{"compound": "orthorhombic hafnium oxide", "space_group": "Pca21", "system": "Ti–O complex (Ti_Hf–O_i), charge +1, spin 1/2, about C1 symmetry, nucleus: Hf with 7 O at 2.03 to 2.25 Å, 4.61 Å from the atom with the most spin", "method": "HSE06 hybrid DFT", "remark": "this charge is never the stable one; the electron may be partly the host's own; the isotropic part lacks core polarization", "isotropic hyperfine coupling constant of ¹⁷⁷Hf [MHz]": 3.31, "axial part (A∥ − A_iso)/2 of the ¹⁷⁷Hf hyperfine tensor [MHz]": 0.52}